MgZrIn2 (P4/mmm) | r2SCAN | average imaginary part of the interband relative permittivity (800–2500 nm) 17
Ti3Si (Pmmn, No. 59) | r2SCAN (remark: metallic, and in good metals electrons carry most of the heat) | electronic thermal conductivity from the Wiedemann–Franz law at 300 K 11 W/m·K | B/G 1.82 | longitudinal sound velocity v_L 7.32 km s⁻¹ | shear sound velocity 4.12 km s⁻¹ | mean acoustic wave velocity 4.59 km s⁻¹ | T_Debye 548 K | κ_min 1.4 W/m·K
Zn2Cr2O7 (Cm, No. 8) | r²SCAN+U shifted to the HSE06 gap | zero-frequency electronic refractive index 2.28 | optical dielectric constant 5.18 | index of refraction n for 589 nm light 2.52 | long-wavelength birefringence 0.043 | Δn(589 nm) 0.215 | E_onset (direct absorption, α = 1/μm) 2.20 eV
(NO)(BrF4) (I4cm, No. 108) | r²SCAN+rVV10 | E(VB) − E(VB−1) 0.00 eV
Ti7Bi (I4/mmm, No. 139) | r2SCAN | electronic density of states N(E_F) with SO coupling 0.83 per eV per atom
La2CoInGa (P4/mmm) | r2SCAN | rigidity modulus 25.8 GPa | modulus of elasticity in tension 67.7 GPa | Poisson's ratio 0.31 | density 6.73 g/cc | hydrostatic bulk modulus 59.1 GPa | Ranganathan–Ostoja-Starzewski anisotropy index 1.6
Ba3(VO)2(PO4)4 (P-1) | HSE06 | calculated minimum direct band gap 3.23 eV | calculated band gap with SOC 3.22 eV
TaNb2W2Mo4 (C2/m, No. 12) | r2SCAN | ρλ along the worst axis 9.14 ×10⁻¹⁶ Ω m²
ScNiC2 (P4/nmm, No. 129) | r2SCAN | Drude plasma frequency 3.94 eV | rms electron group velocity at E_F 3.70 ×10⁵ m/s | resistivity–mean free path product (ρλ) 13.3 ×10⁻¹⁶ Ω m² | lowest free-carrier plasma energy 3.92 eV | ω_p,max 3.97 eV | ρλ product along the best axis 12.2 ×10⁻¹⁶ Ω m²
BaMg3Al2 (C2/m) | r2SCAN | reflectance trough wavelength 690 nm | reflectivity at the dip wavelength 58 %
ScMo4 (I4/m) | r2SCAN | formation energy 0.1 eV per atom
CsPbF3 (R3c) | r2SCAN | E(VB) − E(VB−1) 2.36 eV